Relaxed structures from a DFT study of the etch step (*O)SiF3 + Cl2(g) → *OCl + SiClF3(g) (Cl2 breaking the last Si-O back bond; once the site has reacted with 1 HF) on amorphous SiO2 with 4.1 OH per nm²

They can include metastable forms, forms that only their symmetry keeps from distorting, and reference structures, such as a clean host or a free molecule. Many lattices were held, and may come from another functional. Learned potentials proposed many of the starting structures, and made any amorphous part.

A slab (2 F, 10 H, 58 O and 29 Si atoms), relaxed in r2SCAN+rVV10 with the first 34 atoms held:
99
Lattice="12.0481 0 0 -0.1842 12.0409 0 0 0 22.5" pbc="T T F"
H 6.495 8.504 6
H 1.397 2.37 6.221
H 5.891 4.253 6.189
H 11.44 11.547 6.236
O 0.269 11.591 6.618
O 0.771 2.226 6.933
O 8.161 3.645 7.092
H 10.633 4.226 7.212
Si 6.606 3.958 7.436
Si 6.571 8.685 7.449
Si 0.771 0.764 7.654
O 7.192 10.182 7.744
H 2.94 4.14 7.884
Si 9.444 3.98 8.027
O 5.941 2.668 8.148
O 7.549 7.546 8.092
O 5.076 8.57 8.086
O 2.237 0.405 8.21
O 6.488 5.182 8.481
O 9.145 0.083 8.704
O 11.695 0.874 8.784
O 9.067 5.368 8.81
O 3.884 10.753 8.875
O 9.703 2.679 8.951
Si 7.654 6.183 8.968
Si 7.948 10.878 9.001
Si 3.326 0.06 9.347
Si 10.2 1.178 9.301
Si 4.285 9.267 9.312
O 8.806 9.659 9.647
O 2.968 8.441 9.835
O 6.863 11.426 10.101
O 5.329 9.28 10.562
O 2.308 11.819 10.685
Si 3.008 4.295 9.33
O 2.995 5.891 9.47
O 4.471 1.165 9.659
Si 5.36 2.518 9.665
O 4.381 3.752 9.988
O 1.801 3.583 10.146
O 7.311 6.46 10.519
Si 2.847 7.024 10.579
O 6.53 2.63 10.795
O 10.346 1.094 10.901
Si 9.191 9.489 11.22
O 1.406 6.803 11.297
O 10.672 10.023 11.497
O 11.732 3.281 11.553
O 4.133 7.032 11.583
Si 1.302 3.31 11.667
O 9.009 7.975 11.743
Si 7.092 11.499 11.709
O 9.042 3.182 11.751
Si 10.453 2.364 11.914
Si 4.969 8.4 11.921
Si 7.607 2.445 11.994
Si 7.665 7.093 11.952
Si 2.008 0.287 12.139
O 7.95 0.871 12.053
O 8.16 10.363 12.105
O 1.961 1.921 12.217
O 0.322 11.812 12.362
O 6.405 7.951 12.521
O 1.717 4.574 12.632
O 5.843 11.336 12.721
Si 1.184 6.114 12.755
Si 11.418 10.604 12.808
O 3.986 9.254 12.871
O 7.997 5.935 13.025
O 0.233 9.342 13.337
O 2.754 11.617 13.261
O 10.723 1.822 13.396
O 11.719 6.101 13.366
O 7.114 2.816 13.496
O 1.936 7.176 13.748
O 10.356 11.237 13.882
Si 3.375 10.287 13.965
Si 1.147 8.483 14.363
Si 5.948 11.325 14.382
Si 10.297 0.707 14.484
F 9.323 4.218 14.453
Si 8.631 5.635 14.456
H 8.012 10.451 14.499
O 8.748 1.012 14.828
Si 7.384 1.903 14.847
O 6.204 0.804 14.904
Si 11.35 6.468 14.927
O 9.739 6.695 14.936
O 2.278 9.504 14.884
O 7.137 10.364 14.892
O 4.563 10.728 14.944
O 0.085 7.82 15.411
F 7.469 5.582 15.527
O 11.237 0.784 15.795
O 11.762 5.228 15.886
H 7.099 3.744 16.103
O 7.361 2.822 16.164
H 11.222 1.598 16.304
H 0.215 5.436 16.678

A slab (2 F, 10 H, 58 O and 29 Si atoms), relaxed in r2SCAN+rVV10 with the first 34 atoms held:
99
Lattice="12.0481 0 0 -0.1842 12.0409 0 0 0 25" pbc="T T F"
H 6.495 8.504 6
H 1.397 2.37 6.221
H 5.891 4.253 6.189
H 11.44 11.547 6.235
O 0.269 11.591 6.618
O 0.771 2.226 6.933
O 8.161 3.645 7.092
H 10.633 4.226 7.212
Si 6.606 3.958 7.436
Si 6.571 8.685 7.449
Si 0.771 0.764 7.654
O 7.192 10.182 7.744
H 2.94 4.14 7.884
Si 9.444 3.98 8.027
O 5.941 2.668 8.148
O 7.549 7.546 8.092
O 5.076 8.57 8.086
O 2.237 0.405 8.21
O 6.488 5.182 8.481
O 9.145 0.083 8.704
O 11.695 0.874 8.784
O 9.067 5.368 8.81
O 3.884 10.753 8.875
O 9.703 2.679 8.951
Si 7.654 6.183 8.968
Si 7.948 10.878 9.001
Si 3.326 0.06 9.347
Si 10.2 1.178 9.301
Si 4.285 9.267 9.312
O 8.806 9.659 9.647
O 2.968 8.441 9.835
O 6.863 11.426 10.101
O 5.329 9.28 10.562
O 2.308 11.819 10.685
Si 3.008 4.296 9.33
O 2.996 5.891 9.473
O 4.471 1.165 9.658
Si 5.36 2.518 9.665
O 4.381 3.752 9.987
O 1.8 3.585 10.146
O 7.311 6.461 10.519
Si 2.848 7.025 10.582
O 6.529 2.629 10.796
O 10.345 1.094 10.901
Si 9.19 9.489 11.22
O 1.407 6.805 11.301
O 10.671 10.022 11.495
O 11.731 3.282 11.552
O 4.132 7.034 11.587
Si 1.301 3.311 11.667
O 9.008 7.975 11.743
Si 7.091 11.499 11.709
O 9.041 3.182 11.752
Si 10.453 2.365 11.913
Si 4.968 8.403 11.923
Si 7.606 2.445 11.995
Si 7.664 7.094 11.952
Si 2.007 0.287 12.139
O 7.949 0.87 12.053
O 8.16 10.363 12.106
O 1.96 1.921 12.216
O 0.32 11.813 12.359
O 6.405 7.953 12.522
O 1.714 4.575 12.634
O 5.844 11.336 12.722
Si 1.182 6.114 12.758
Si 11.418 10.604 12.805
O 3.986 9.257 12.874
O 7.995 5.935 13.025
O 0.234 9.343 13.334
O 2.751 11.619 13.263
O 10.723 1.822 13.396
O 11.715 6.104 13.367
O 7.112 2.815 13.496
O 1.932 7.175 13.753
O 10.355 11.236 13.879
Si 3.372 10.289 13.967
Si 1.144 8.485 14.363
Si 5.947 11.325 14.383
Si 10.296 0.706 14.481
F 9.32 4.221 14.457
Si 8.625 5.636 14.457
H 7.999 10.419 14.48
O 8.748 1.012 14.827
Si 7.384 1.903 14.847
O 6.205 0.803 14.906
Si 11.344 6.472 14.927
O 9.733 6.698 14.938
O 2.275 9.506 14.884
O 7.132 10.361 14.896
O 4.559 10.733 14.947
O 0.078 7.826 15.409
F 7.461 5.584 15.524
O 11.238 0.782 15.791
O 11.755 5.238 15.893
H 7.091 3.741 16.106
O 7.364 2.822 16.164
H 11.211 1.591 16.308
H 0.223 5.449 16.674

A slab (3 F, 11 H, 58 O and 29 Si atoms), relaxed in r2SCAN+rVV10 with the first 34 atoms held:
101
Lattice="12.0481 0 0 -0.1842 12.0409 0 0 0 25" pbc="T T F"
H 6.495 8.504 6
H 1.397 2.37 6.221
H 5.891 4.253 6.189
H 11.44 11.547 6.235
O 0.269 11.591 6.618
O 0.771 2.226 6.933
O 8.161 3.645 7.092
H 10.633 4.226 7.212
Si 6.606 3.958 7.436
Si 6.571 8.685 7.449
Si 0.771 0.764 7.654
O 7.192 10.182 7.744
H 2.94 4.14 7.884
Si 9.444 3.98 8.027
O 5.941 2.668 8.148
O 7.549 7.546 8.092
O 5.076 8.57 8.086
O 2.237 0.405 8.21
O 6.488 5.182 8.481
O 9.145 0.083 8.704
O 11.695 0.874 8.784
O 9.067 5.368 8.81
O 3.884 10.753 8.875
O 9.703 2.679 8.951
Si 7.654 6.183 8.968
Si 7.948 10.878 9.001
Si 3.326 0.06 9.347
Si 10.2 1.178 9.301
Si 4.285 9.267 9.312
O 8.806 9.659 9.647
O 2.968 8.441 9.835
O 6.863 11.426 10.101
O 5.329 9.28 10.562
O 2.308 11.819 10.685
Si 3.02 4.292 9.33
O 3.014 5.888 9.474
O 4.472 1.162 9.658
Si 5.363 2.511 9.659
O 4.388 3.745 9.994
O 1.809 3.576 10.139
O 7.293 6.462 10.506
Si 2.846 7.025 10.577
O 6.559 2.614 10.76
O 10.354 1.114 10.903
Si 9.164 9.466 11.228
O 1.388 6.793 11.266
O 10.637 10.011 11.534
O 11.739 3.302 11.551
O 4.116 7.043 11.598
Si 1.311 3.309 11.66
O 9 7.945 11.724
Si 7.094 11.508 11.715
O 9.057 3.215 11.779
Si 10.472 2.374 11.921
Si 4.985 8.393 11.926
O 7.997 0.871 12.032
Si 7.62 2.437 11.968
Si 7.668 7.042 11.962
Si 1.987 0.275 12.135
O 8.103 10.319 12.107
O 1.943 1.911 12.214
O 0.308 11.786 12.353
O 6.411 7.916 12.533
O 1.737 4.578 12.617
H 8.553 5.147 12.743
Si 1.179 6.112 12.728
O 5.843 11.43 12.742
Si 11.378 10.61 12.84
O 4.047 9.27 12.902
O 7.972 5.867 13.027
O 2.734 11.605 13.251
O 10.734 1.854 13.412
O 7.094 2.847 13.437
O 11.733 6.063 13.393
O 0.163 9.35 13.432
O 1.934 7.191 13.7
O 10.32 11.288 13.877
Si 3.383 10.299 13.968
Si 1.141 8.47 14.377
H 7.567 9.907 14.447
Si 5.927 11.456 14.406
Si 10.262 0.742 14.501
F 8.344 8.143 14.698
O 8.742 1.161 14.846
Si 7.368 2.022 14.835
O 2.293 9.486 14.871
O 7.199 10.64 14.948
O 4.54 10.824 14.945
O 6.183 0.927 14.958
Si 11.553 6.274 15.02
O 9.974 6.222 15.338
O 0.16 7.719 15.448
Si 8.663 7.014 15.749
O 11.193 0.788 15.819
H 7.167 3.99 15.879
O 0.159 5.052 15.85
F 7.435 6.043 15.869
O 7.374 3.067 16.057
H 1.078 5.108 16.119
H 11.065 1.511 16.437
F 8.832 7.715 17.138

A slab (3 F, 11 H, 58 O and 29 Si atoms), relaxed in r2SCAN+rVV10 with the first 34 atoms held:
101
Lattice="12.0481 0 0 -0.1842 12.0409 0 0 0 25" pbc="T T F"
H 6.495 8.504 6
H 1.397 2.37 6.221
H 5.891 4.253 6.189
H 11.44 11.547 6.235
O 0.269 11.591 6.618
O 0.771 2.226 6.933
O 8.161 3.645 7.092
H 10.633 4.226 7.212
Si 6.606 3.958 7.436
Si 6.571 8.685 7.449
Si 0.771 0.764 7.654
O 7.192 10.182 7.744
H 2.94 4.14 7.884
Si 9.444 3.98 8.027
O 5.941 2.668 8.148
O 7.549 7.546 8.092
O 5.076 8.57 8.086
O 2.237 0.405 8.21
O 6.488 5.182 8.481
O 9.145 0.083 8.704
O 11.695 0.874 8.784
O 9.067 5.368 8.81
O 3.884 10.753 8.875
O 9.703 2.679 8.951
Si 7.654 6.183 8.968
Si 7.948 10.878 9.001
Si 3.326 0.06 9.347
Si 10.2 1.178 9.301
Si 4.285 9.267 9.312
O 8.806 9.659 9.647
O 2.968 8.441 9.835
O 6.863 11.426 10.101
O 5.329 9.28 10.562
O 2.308 11.819 10.685
Si 3.016 4.298 9.331
O 3.006 5.892 9.481
O 4.471 1.164 9.66
Si 5.362 2.516 9.662
O 4.386 3.749 9.991
O 1.809 3.586 10.149
O 7.288 6.485 10.497
Si 2.841 7.029 10.587
O 6.545 2.623 10.782
O 10.355 1.111 10.902
Si 9.167 9.461 11.227
O 1.388 6.798 11.286
O 11.73 3.305 11.543
O 10.65 9.989 11.522
O 4.112 7.049 11.605
Si 1.301 3.318 11.667
Si 7.099 11.515 11.707
O 9.054 3.219 11.774
O 8.986 7.95 11.75
Si 10.466 2.377 11.911
Si 4.982 8.399 11.931
O 8.005 0.876 12.015
Si 7.62 2.44 11.978
Si 7.65 7.041 11.966
Si 1.991 0.282 12.135
O 8.131 10.346 12.11
O 1.935 1.917 12.217
O 0.309 11.79 12.344
O 6.406 7.926 12.538
O 1.699 4.582 12.637
O 5.852 11.439 12.733
H 8.555 5.169 12.762
Si 1.167 6.123 12.752
Si 11.407 10.588 12.817
O 4.037 9.285 12.892
O 7.911 5.845 13.008
O 2.734 11.619 13.259
O 10.729 1.85 13.401
O 11.701 6.117 13.386
O 0.216 9.342 13.392
O 7.135 2.811 13.473
O 1.941 7.187 13.719
O 10.344 11.247 13.872
Si 3.389 10.309 13.971
H 7.924 10.344 14.343
Si 1.17 8.478 14.382
Si 5.945 11.404 14.396
Si 10.31 0.713 14.479
O 8.77 1.037 14.832
Si 7.422 1.949 14.847
O 2.307 9.502 14.884
O 7.131 10.43 14.882
O 6.228 0.869 14.969
Si 11.377 6.449 14.958
O 4.55 10.819 14.951
O 9.793 6.766 15.112
O 0.158 7.777 15.451
O 11.275 0.781 15.772
O 11.787 5.137 15.816
H 7.215 3.876 15.961
F 7.493 5.831 15.971
O 7.501 2.966 16.089
H 11.329 1.613 16.25
Si 8.709 6.778 16.282
F 8.148 8.213 16.515
H 11.839 5.224 16.772
F 9.367 6.265 17.617

A slab (3 F, 11 H, 58 O and 29 Si atoms), relaxed in r2SCAN+rVV10 with the first 34 atoms held:
101
Lattice="12.0481 0 0 -0.1842 12.0409 0 0 0 27.5" pbc="T T F"
H 6.495 8.504 6
H 1.397 2.37 6.221
H 5.891 4.253 6.189
H 11.44 11.547 6.235
O 0.269 11.591 6.618
O 0.771 2.226 6.933
O 8.161 3.645 7.092
H 10.633 4.226 7.212
Si 6.606 3.958 7.436
Si 6.571 8.685 7.449
Si 0.771 0.764 7.654
O 7.192 10.182 7.743
H 2.94 4.14 7.884
Si 9.444 3.98 8.027
O 5.941 2.668 8.148
O 7.549 7.546 8.092
O 5.076 8.57 8.086
O 2.237 0.405 8.21
O 6.488 5.182 8.481
O 9.145 0.083 8.704
O 11.695 0.874 8.784
O 9.067 5.368 8.81
O 3.884 10.753 8.875
O 9.703 2.679 8.951
Si 7.654 6.183 8.968
Si 7.948 10.878 9
Si 3.326 0.06 9.347
Si 10.2 1.178 9.301
Si 4.285 9.267 9.312
O 8.806 9.659 9.647
O 2.968 8.441 9.835
O 6.863 11.426 10.101
O 5.329 9.28 10.562
O 2.308 11.819 10.685
Si 3.019 4.292 9.33
O 3.011 5.887 9.474
O 4.472 1.162 9.659
Si 5.363 2.512 9.659
O 4.388 3.745 9.995
O 1.81 3.573 10.139
O 7.294 6.462 10.506
Si 2.844 7.025 10.576
O 6.559 2.614 10.761
O 10.354 1.114 10.903
Si 9.163 9.467 11.229
O 1.386 6.795 11.266
O 10.635 10.013 11.537
O 11.738 3.303 11.551
O 4.115 7.042 11.596
Si 1.311 3.309 11.661
O 8.999 7.946 11.725
Si 7.092 11.508 11.715
O 9.057 3.215 11.777
Si 10.472 2.375 11.92
Si 4.985 8.391 11.926
O 7.997 0.871 12.033
Si 7.62 2.437 11.968
Si 7.668 7.043 11.963
Si 1.987 0.275 12.135
O 8.102 10.32 12.107
O 1.941 1.911 12.216
O 0.308 11.786 12.355
O 6.41 7.915 12.534
O 1.739 4.578 12.615
H 8.557 5.151 12.746
Si 1.18 6.112 12.728
O 5.84 11.432 12.739
Si 11.378 10.611 12.842
O 4.048 9.269 12.902
O 7.972 5.867 13.028
O 2.734 11.604 13.249
O 10.732 1.854 13.41
O 7.098 2.849 13.438
O 11.734 6.062 13.392
O 0.165 9.35 13.431
O 1.935 7.191 13.7
O 10.324 11.289 13.884
Si 3.384 10.299 13.968
Si 1.143 8.47 14.377
H 7.551 9.893 14.447
Si 5.926 11.457 14.403
Si 10.265 0.745 14.503
F 8.347 8.135 14.7
Si 7.371 2.023 14.836
O 8.746 1.162 14.85
O 2.295 9.487 14.871
O 7.2 10.64 14.94
O 4.54 10.827 14.944
O 6.186 0.927 14.958
Si 11.558 6.272 15.019
O 9.979 6.212 15.339
O 0.16 7.719 15.447
O 11.202 0.801 15.817
O 0.172 5.051 15.846
Si 8.672 7.009 15.752
H 7.16 3.989 15.879
F 7.442 6.041 15.882
O 7.379 3.069 16.057
H 1.087 5.117 16.125
H 11.093 1.543 16.415
F 8.852 7.713 17.137

A slab (2 Cl, 3 F, 11 H, 58 O and 29 Si atoms), relaxed in r2SCAN+rVV10 with the first 34 atoms held:
103
Lattice="12.0481 0 0 -0.1842 12.0409 0 0 0 27.5" pbc="T T F"
H 6.495 8.504 6
H 1.397 2.37 6.221
H 5.891 4.253 6.189
H 11.44 11.547 6.235
O 0.269 11.591 6.618
O 0.771 2.226 6.933
O 8.161 3.645 7.092
H 10.633 4.226 7.212
Si 6.606 3.958 7.436
Si 6.571 8.685 7.449
Si 0.771 0.764 7.654
O 7.192 10.182 7.743
H 2.94 4.14 7.884
Si 9.444 3.98 8.027
O 5.941 2.668 8.148
O 7.549 7.546 8.092
O 5.076 8.57 8.086
O 2.237 0.405 8.21
O 6.488 5.182 8.481
O 9.145 0.083 8.704
O 11.695 0.874 8.784
O 9.067 5.368 8.81
O 3.884 10.753 8.875
O 9.703 2.679 8.951
Si 7.654 6.183 8.968
Si 7.948 10.878 9
Si 3.326 0.06 9.347
Si 10.2 1.178 9.301
Si 4.285 9.267 9.312
O 8.806 9.659 9.647
O 2.968 8.441 9.835
O 6.863 11.426 10.101
O 5.329 9.28 10.562
O 2.308 11.819 10.685
Si 3.018 4.29 9.329
O 3.014 5.885 9.47
O 4.474 1.161 9.66
Si 5.361 2.512 9.658
O 4.388 3.744 9.996
O 1.809 3.566 10.133
O 7.295 6.463 10.507
Si 2.843 7.023 10.572
O 6.559 2.615 10.761
O 10.347 1.112 10.904
Si 9.162 9.469 11.229
O 1.385 6.792 11.257
O 10.634 10.015 11.536
O 11.741 3.296 11.55
O 4.115 7.04 11.592
Si 1.315 3.308 11.659
O 8.997 7.949 11.731
Si 7.09 11.506 11.715
O 9.059 3.215 11.774
Si 10.474 2.373 11.919
Si 4.981 8.389 11.924
O 7.986 0.872 12.046
Si 7.622 2.44 11.962
Si 7.666 7.045 11.963
Si 1.985 0.275 12.134
O 8.102 10.322 12.106
O 1.945 1.91 12.215
O 0.303 11.793 12.352
O 6.407 7.915 12.535
O 1.743 4.58 12.601
H 8.565 5.159 12.743
Si 1.183 6.11 12.721
O 5.834 11.425 12.736
Si 11.378 10.614 12.842
O 4.044 9.265 12.902
O 7.973 5.869 13.028
O 2.727 11.598 13.252
O 10.722 1.856 13.413
O 7.105 2.858 13.438
O 11.726 6.065 13.364
O 0.165 9.359 13.434
O 1.928 7.2 13.686
O 10.321 11.292 13.882
Si 3.374 10.29 13.968
Si 1.135 8.464 14.378
Si 5.917 11.451 14.398
Si 10.269 0.744 14.507
H 7.497 9.845 14.534
F 8.26 8.121 14.744
Si 7.371 2.009 14.816
O 6.18 0.927 14.944
O 8.75 1.171 14.871
O 2.289 9.481 14.876
O 7.205 10.664 14.944
O 4.536 10.819 14.943
Si 11.546 6.266 14.985
O 9.968 6.247 15.341
O 0.136 7.714 15.432
O 0.241 5.015 15.672
O 11.199 0.793 15.824
Si 8.637 6.986 15.77
H 7.114 3.983 15.854
F 7.438 5.974 15.885
O 7.357 3.069 16.048
H 11.048 1.514 16.442
H 0.142 4.836 16.614
F 8.785 7.667 17.171
Cl 9.475 3.471 17.425
Cl 11.12 3.895 18.522

A slab (2 Cl, 3 F, 11 H, 58 O and 29 Si atoms), relaxed in r2SCAN+rVV10 with the first 34 atoms held:
103
Lattice="12.0481 0 0 -0.1842 12.0409 0 0 0 27.5" pbc="T T F"
H 6.495 8.504 6
H 1.397 2.37 6.221
H 5.891 4.253 6.189
H 11.44 11.547 6.235
O 0.269 11.591 6.618
O 0.771 2.226 6.933
O 8.161 3.645 7.092
H 10.633 4.226 7.212
Si 6.606 3.958 7.436
Si 6.571 8.685 7.449
Si 0.771 0.764 7.654
O 7.192 10.182 7.743
H 2.94 4.14 7.884
Si 9.444 3.98 8.027
O 5.941 2.668 8.148
O 7.549 7.546 8.092
O 5.076 8.57 8.086
O 2.237 0.405 8.21
O 6.488 5.182 8.481
O 9.145 0.083 8.704
O 11.695 0.874 8.784
O 9.067 5.368 8.81
O 3.884 10.753 8.875
O 9.703 2.679 8.951
Si 7.654 6.183 8.968
Si 7.948 10.878 9
Si 3.326 0.06 9.347
Si 10.2 1.178 9.301
Si 4.285 9.267 9.312
O 8.806 9.659 9.647
O 2.968 8.441 9.835
O 6.863 11.426 10.101
O 5.329 9.28 10.562
O 2.308 11.819 10.685
Si 3.019 4.297 9.329
O 3.007 5.891 9.481
O 4.473 1.163 9.662
Si 5.363 2.515 9.663
O 4.388 3.749 9.994
O 1.809 3.575 10.135
O 7.286 6.491 10.496
Si 2.836 7.028 10.585
O 6.542 2.616 10.789
O 10.357 1.119 10.904
Si 9.164 9.454 11.228
O 1.38 6.79 11.277
O 11.73 3.323 11.538
O 10.641 9.993 11.529
O 4.106 7.049 11.606
Si 1.304 3.32 11.655
Si 7.099 11.509 11.707
O 9.048 3.216 11.781
O 8.982 7.945 11.754
Si 10.468 2.392 11.906
Si 4.966 8.405 11.929
O 8.003 0.869 12.027
Si 7.618 2.435 11.985
Si 7.637 7.048 11.97
Si 1.984 0.281 12.132
O 8.124 10.336 12.114
O 1.92 1.915 12.21
O 0.309 11.775 12.347
O 6.396 7.947 12.534
O 1.733 4.576 12.619
Si 1.183 6.112 12.748
O 5.851 11.42 12.732
Si 11.396 10.584 12.829
H 8.559 5.215 12.869
O 4.003 9.313 12.853
O 7.858 5.86 13.024
O 2.727 11.637 13.267
O 10.744 1.871 13.399
O 11.741 6.067 13.424
O 0.175 9.33 13.424
O 7.127 2.788 13.486
O 1.954 7.199 13.696
O 10.346 11.266 13.885
Si 3.364 10.309 13.96
H 7.799 10.141 14.262
Si 1.158 8.461 14.382
Si 5.929 11.374 14.391
Si 10.332 0.744 14.477
Si 7.425 1.919 14.849
O 8.794 1.052 14.858
O 2.28 9.51 14.874
O 7.105 10.384 14.885
O 4.529 10.806 14.945
O 6.241 0.83 14.978
Si 11.573 6.292 15.059
F 4.899 7.736 15.084
O 9.977 6.429 15.43
O 0.188 7.73 15.466
F 7.41 7.571 15.571
O 11.329 0.989 15.728
Cl 9.206 4.94 15.697
H -0.047 4.226 15.851
O 0.29 5.127 15.87
O 7.483 2.932 16.109
H 6.842 3.651 16.147
Si 5.982 7.526 16.195
H 11.374 0.343 16.436
Cl 5.67 5.732 17.058
F 5.829 8.639 17.281

A slab (2 Cl, 3 F, 11 H, 58 O and 29 Si atoms), relaxed in r2SCAN+rVV10 with the first 34 atoms held:
103
Lattice="12.0481 0 0 -0.1842 12.0409 0 0 0 27.5" pbc="T T F"
H 6.495 8.504 6
H 1.397 2.37 6.221
H 5.891 4.253 6.189
H 11.44 11.547 6.235
O 0.269 11.591 6.618
O 0.771 2.226 6.933
O 8.161 3.645 7.092
H 10.633 4.226 7.212
Si 6.606 3.958 7.436
Si 6.571 8.685 7.449
Si 0.771 0.764 7.654
O 7.192 10.182 7.743
H 2.94 4.14 7.884
Si 9.444 3.98 8.027
O 5.941 2.668 8.148
O 7.549 7.546 8.092
O 5.076 8.57 8.086
O 2.237 0.405 8.21
O 6.488 5.182 8.481
O 9.145 0.083 8.704
O 11.695 0.874 8.784
O 9.067 5.368 8.81
O 3.884 10.753 8.875
O 9.703 2.679 8.951
Si 7.654 6.183 8.968
Si 7.948 10.878 9
Si 3.326 0.06 9.347
Si 10.2 1.178 9.301
Si 4.285 9.267 9.312
O 8.806 9.659 9.647
O 2.968 8.441 9.835
O 6.863 11.426 10.101
O 5.329 9.28 10.562
O 2.308 11.819 10.685
Si 3.021 4.296 9.327
O 3.014 5.89 9.47
O 4.471 1.164 9.659
Si 5.358 2.514 9.655
O 4.393 3.752 9.993
O 1.819 3.568 10.133
O 7.289 6.454 10.514
Si 2.838 7.025 10.575
O 6.553 2.617 10.759
O 10.35 1.091 10.903
Si 9.161 9.469 11.233
O 1.38 6.795 11.257
O 11.75 3.287 11.527
O 10.634 10.01 11.543
O 4.109 7.043 11.597
O 9.07 3.19 11.706
Si 1.318 3.312 11.656
O 8.99 7.952 11.747
Si 7.082 11.504 11.714
Si 10.479 2.372 11.899
Si 7.641 2.45 11.937
Si 4.973 8.397 11.925
Si 7.665 7.045 11.968
Si 1.984 0.281 12.132
O 7.952 0.877 12.08
O 8.106 10.333 12.106
O 1.953 1.915 12.214
O 0.301 11.8 12.349
O 6.399 7.925 12.526
O 1.739 4.587 12.601
Si 1.179 6.119 12.725
O 5.814 11.404 12.716
Si 11.375 10.624 12.844
O 4.038 9.271 12.906
H 7.577 5.088 13.136
O 8.062 5.917 13.05
O 2.724 11.606 13.251
O 10.723 1.872 13.4
O 7.154 2.952 13.414
O 11.73 6.077 13.377
O 0.167 9.376 13.446
O 1.932 7.213 13.68
O 10.314 11.31 13.877
Si 3.375 10.303 13.971
Si 1.141 8.476 14.381
Si 5.909 11.483 14.373
Si 10.265 0.766 14.496
H 7.507 9.898 14.551
Si 7.376 2.054 14.785
F 8.272 8.163 14.771
O 6.17 0.984 14.854
O 8.748 1.212 14.858
O 2.295 9.491 14.882
O 7.207 10.725 14.94
O 4.538 10.847 14.939
Si 11.549 6.279 14.995
O 9.978 6.28 15.377
O 0.15 7.723 15.44
O 0.237 5.023 15.684
O 11.189 0.816 15.818
F 7.432 5.98 15.83
Si 8.631 7.002 15.773
H 7.079 3.998 15.899
O 7.341 3.082 16.042
H 11.032 1.538 16.433
H 0.139 4.852 16.627
F 8.728 7.644 17.197
Cl 9.479 3.467 17.443
Cl 11.129 3.852 18.54

A slab (2 Cl, 3 F, 11 H, 58 O and 29 Si atoms), relaxed in r2SCAN+rVV10 with the first 34 atoms held:
103
Lattice="12.0481 0 0 -0.1842 12.0409 0 0 0 27.5" pbc="T T F"
H 6.495 8.504 6
H 1.397 2.37 6.221
H 5.891 4.253 6.189
H 11.44 11.547 6.235
O 0.269 11.591 6.618
O 0.771 2.226 6.933
O 8.161 3.645 7.092
H 10.633 4.226 7.212
Si 6.606 3.958 7.436
Si 6.571 8.685 7.449
Si 0.771 0.764 7.654
O 7.192 10.182 7.743
H 2.94 4.14 7.884
Si 9.444 3.98 8.027
O 5.941 2.668 8.148
O 7.549 7.546 8.092
O 5.076 8.57 8.086
O 2.237 0.405 8.21
O 6.488 5.182 8.481
O 9.145 0.083 8.704
O 11.695 0.874 8.784
O 9.067 5.368 8.81
O 3.884 10.753 8.875
O 9.703 2.679 8.951
Si 7.654 6.183 8.968
Si 7.948 10.878 9
Si 3.326 0.06 9.347
Si 10.2 1.178 9.301
Si 4.285 9.267 9.312
O 8.806 9.659 9.647
O 2.968 8.441 9.835
O 6.863 11.426 10.101
O 5.329 9.28 10.562
O 2.308 11.819 10.685
Si 3.022 4.292 9.33
O 3.017 5.887 9.472
O 4.472 1.162 9.658
Si 5.364 2.511 9.66
O 4.389 3.744 9.996
O 1.811 3.578 10.141
O 7.293 6.461 10.506
Si 2.847 7.024 10.574
O 6.558 2.611 10.763
O 10.356 1.115 10.903
Si 9.161 9.465 11.229
O 1.387 6.792 11.261
O 11.738 3.304 11.549
O 10.633 10.012 11.538
O 4.114 7.043 11.598
Si 1.309 3.309 11.661
O 8.999 7.944 11.726
Si 7.092 11.509 11.714
O 9.056 3.216 11.772
Si 10.471 2.376 11.92
Si 4.985 8.392 11.926
O 8.002 0.869 12.032
Si 7.622 2.435 11.969
Si 7.667 7.04 11.963
Si 1.985 0.275 12.134
O 8.097 10.316 12.108
O 1.941 1.911 12.216
O 0.305 11.788 12.354
O 6.41 7.913 12.533
O 1.735 4.579 12.619
H 8.545 5.14 12.739
Si 1.18 6.114 12.723
O 5.838 11.438 12.736
Si 11.373 10.615 12.843
O 4.05 9.271 12.902
O 7.972 5.863 13.026
O 2.731 11.603 13.249
O 10.729 1.86 13.411
O 7.104 2.845 13.439
O 11.732 6.065 13.387
O 0.163 9.355 13.434
O 1.933 7.192 13.696
O 10.313 11.292 13.877
Si 3.385 10.301 13.968
Si 1.143 8.474 14.375
H 7.589 9.937 14.388
Si 5.927 11.458 14.401
Si 10.271 0.749 14.508
F 8.33 8.131 14.695
Si 7.374 2.023 14.842
O 8.753 1.169 14.863
O 2.297 9.486 14.871
O 7.197 10.629 14.929
O 4.541 10.831 14.944
O 6.191 0.925 14.961
Si 11.544 6.284 15.009
O 9.971 6.225 15.337
O 0.161 7.718 15.444
O 11.229 0.79 15.803
O 0.134 5.05 15.848
Si 8.656 7.011 15.752
H 7.16 3.999 15.868
F 7.436 6.032 15.879
H 1.075 5.033 16.038
O 7.35 3.075 16.056
H 11.171 1.568 16.372
F 8.83 7.715 17.137
Cl 10.541 3.558 17.51
Cl 9.39 2.438 18.697
